Q: What does RPBE//rev-vdW-DF2 give for the reaction Ru(dmbd)(CO)3* → Ru(CO)3* + dmbd* on Ru(10-15) precovered with 11.8 H per nm² (1.69 nm² cell, dmbd: 2,3-dimethylbutadiene) (remark: an adsorbed state may be short-lived; it may split as it lands; DFT didn't follow the whole path; the reactant is unbound in this method, so this means little)?
A: The ETS − EIS, with the adsorbed reactant as initial state is 0.84 eV.

Q: What does rev-vdW-DF2 give for H–H bond cleavage (H2* → 2 H*) on Rh(211) at a Cp precoverage of 2.2 per nm² (simulation cell of 1.78 nm² in the surface plane) (remark: this method missed its lab check on clean surfaces' barriers; the layer rearranges into a higher form than its reference, and a lower one may exist; it may split as it lands)?
A: The ETS − EIS, with the adsorbed reactant as initial state is 0.19 eV.